{"compound": "pristine monoclinic ZrO₂(1̄11)", "system": "Cl atom (bonded to Mo; Cl-Mo 2.28 Å) of intact adsorbed MoOCl4, θ = 0.75 nm⁻²", "method": "PBEsol ΔSCF on r2SCAN+rVV10 geometries", "remark": "its lab check passed, but had no case like this; partly dissociated, with a bond stretched by over 18%", "core-level Cl 2p3/2 binding energy (from the vacuum level of the adsorbate-free surface, calibrated to one measured line) [eV]": 204.08}